Crystal & System & Theory & Remark & Result \\
\hline
bare W(110) & reaction MoO2Cl2 → MoO2Cl* + Cl* at a full inhibitor layer of bis(dimethylamino)dimethylsilane (bound by SiMe2(NMe2)2 → SiC4H12N* + C2H6N*; 1.3 per nm²), less one molecule per cell,, 1.48 nm² cell, gas at 10 Pa & transition-state theory on optB88-vdW//r²SCAN+rVV10 & not checked against measurements; an upper limit; with estimated vibrations & log10 of the net rate per site in s⁻¹, ignoring competing reactions (250 °C) 4.2; log10 of the net rate per site in s⁻¹, ignoring competing reactions (400 °C) 4.2; log10 of the net rate per site in s⁻¹, ignoring competing reactions (550 °C) 4.1 \\
amorphous Al$_2$O$_3$ surface with an OH density of 7.2 nm⁻² & reaction BuPO3H2 → O2P(OH)Bu* + H* (by O-H scission; BuPO3H2 = butylphosphonic acid), 1.11 nm² cell, gas at 10 Pa & transition-state theory on r²SCAN+rVV10 & this method missed its lab check on sticking probabilities; one patch of a glass that a learned potential made; other bonds change too; the product can fall back, so it assumes a further step that takes 1 s; the slab has a lower form; with estimated vibrations & log10 of the net rate per site in s⁻¹, ignoring competing reactions (150 °C) -2.3; log10 of the net rate per site in s⁻¹, ignoring competing reactions (250 °C) -1.5; log10 of the net rate per site in s⁻¹, ignoring competing reactions (350 °C) -0.9; log10 of the net rate per site in s⁻¹, ignoring competing reactions (450 °C) -0.7 \\
amorphous HfO2 with 6.7 OH per nm² & reaction butanal → butanal* (bound by its C and its O), 1.19 nm² cell, gas at 10 Pa & transition-state theory on optB88-vdW//r²SCAN+rVV10 & r2SCAN+rVV10 missed its lab check on sticking probabilities; one patch of a glass that a learned potential made; the product can fall back, so it assumes a further step that takes 1 s; with estimated vibrations & log10 of the net rate per site in s⁻¹, ignoring competing reactions (150 °C) -5.2; log10 of the net rate per site in s⁻¹, ignoring competing reactions (250 °C) -6.6; log10 of the net rate per site in s⁻¹, ignoring competing reactions (350 °C) -7.7; log10 of the net rate per site in s⁻¹, ignoring competing reactions (450 °C) -8.5 \\
amorphous SiO2 with 4.1 OH per nm² & reaction O-[C4H12NSi]* + Hf(OtBu)4 → O-Hf(OtBu)3* + [C4H12NSi]OtBu (Hf(OtBu)4 = tetrakis(tert-butoxo)hafnium) at a full inhibitor layer of bis(dimethylamino)dimethylsilane (bound by SiMe2(NMe2)2 + H* → SiC4H12N* + C2H7N; 2.1 per nm²), less one molecule per cell,, 1.45 nm² cell, gas at 10 Pa & transition-state theory on HSE06-D3(BJ)//r²SCAN+rVV10 & not checked against measurements; crowded by its periodic images; from a constrained structure, not a true saddle; one patch of a glass that a learned potential made; the reference layer relaxed to a lower form; the slab has a lower form; with estimated vibrations & log10 of the net rate per site in s⁻¹, ignoring competing reactions (150 °C) -18.0; log10 of the net rate per site in s⁻¹, ignoring competing reactions (250 °C) -15.6; log10 of the net rate per site in s⁻¹, ignoring competing reactions (350 °C) -14.0 \\
TiN(111) surface with a full O monolayer at bulk-continuation N sites, one in three O present as O-H & reaction O-H* + RuO4 → O* and (RuO4·H)*, 0.93 nm² cell, gas at 10 Pa & transition-state theory on r²SCAN+rVV10 & this method missed its lab check on sticking probabilities; includes a rearrangement of the surface & log10 of the net rate per site in s⁻¹, ignoring competing reactions (150 °C) 4.3; log10 of the net rate per site in s⁻¹, ignoring competing reactions (250 °C) 4.3; log10 of the net rate per site in s⁻¹, ignoring competing reactions (350 °C) 4.2; log10 of the net rate per site in s⁻¹, ignoring competing reactions (450 °C) 4.2 \\
a-Si$_3$N$_4$ surface bearing 4.3 NH$_2$ groups and 4.3 NH groups per nm² & reaction Ru(tmm)(CO)3 → Ru(tmm)(CO)2* + CO (Ru(tmm)(CO)3 = tricarbonyl(trimethylenemethane)ruthenium) at a full inhibitor layer of butylamine (bound by BuNH2 → C4H11N*; 1.7 per nm²), less one molecule per cell,, 1.16 nm² cell, gas at 10 Pa & transition-state theory on ωB97M-V//r²SCAN+rVV10 & not checked against measurements; a lower path may exist; an unconfirmed saddle; its edge-sharing tetrahedra may be unusually reactive; one patch of a glass that a learned potential made; other bonds change too; the slab has a lower form; the top may be a constrained point on the way into the layer; with estimated vibrations & log10 of the net rate per site in s⁻¹, ignoring competing reactions (150 °C) -10.1; log10 of the net rate per site in s⁻¹, ignoring competing reactions (250 °C) -8.3; log10 of the net rate per site in s⁻¹, ignoring competing reactions (350 °C) -7.0 \\
bare Cu(111) & reaction HfCp(NMe2)3 → Hf(C5H5)(NMe2)2* + NMe2* (HfCp(NMe2)3 = (cyclopentadienyl)tris(dimethylamido)hafnium) at a full inhibitor layer of pyrrole (bound by pyrrole → C4H4N* + ½ H2; 4.0 per nm²), 1.48 nm² cell, gas at 10 Pa & transition-state theory on optB88-vdW//r²SCAN+rVV10 & not checked against measurements; a product has no bond to the surface, and might desorb; an unconfirmed saddle; the inhibitors move aside, over an unknown barrier; the product can fall back, so it assumes a further step that takes 1 s; with estimated vibrations & log10 of the net rate per site in s⁻¹, ignoring competing reactions (150 °C) -8.8; log10 of the net rate per site in s⁻¹, ignoring competing reactions (250 °C) -8.3; log10 of the net rate per site in s⁻¹, ignoring competing reactions (350 °C) -9.1 \\
pristine Ru(0001) & reaction BuPO3H2 → C4H10O3P* + H* (by C-H scission; BuPO3H2 = butylphosphonic acid), 1.01 nm² cell, gas at 10 Pa & transition-state theory on r²SCAN+rVV10 & this method missed its lab check on sticking probabilities; assumes that the H is carried off; crowded by its periodic images; with estimated vibrations & log10 of the net rate per site in s⁻¹, ignoring competing reactions (150 °C) 4.3; log10 of the net rate per site in s⁻¹, ignoring competing reactions (250 °C) 4.3; log10 of the net rate per site in s⁻¹, ignoring competing reactions (350 °C) 4.3; log10 of the net rate per site in s⁻¹, ignoring competing reactions (450 °C) 4.2 \\
pristine Mo(110) & reaction C4H7O* + H2O → butanal + OH* at a full inhibitor layer of butanal (bound by butanal → C4H7O* + ½ H2; 5.9 per nm²), 1.54 nm² cell, gas at 10 Pa & transition-state theory on optB88-vdW//r²SCAN+rVV10 & r2SCAN+rVV10 missed its lab check on layers' densities and losses; a higher saddle may lie on the way; the loss may only thin the layer; the reference surface relaxed to a lower form & log10 of the net rate per site in s⁻¹, ignoring competing reactions (150 °C) -5.1; log10 of the net rate per site in s⁻¹, ignoring competing reactions (250 °C) -4.0; log10 of the net rate per site in s⁻¹, ignoring competing reactions (350 °C) -3.3; log10 of the net rate per site in s⁻¹, ignoring competing reactions (450 °C) -2.7 \\